Calculated properties

ordered Hf0.5Zr0.5O2 [P-4m2] | PBE+rVV10L | cell volume per atom 11.2 Å3/atom
Hf2N4TiV [P4mm] | DFT (r2SCAN) | cell volume per atom 10.5 Å3/atom
ordered In0.5Al0.5P [R3m] | DFT-LDA | cell volume per atom 22.3 Å3/atom
ordered Sn0.5Ge0.5 [I-4m2] | DFT (PBE) | cell volume per atom 23.8 Å3/atom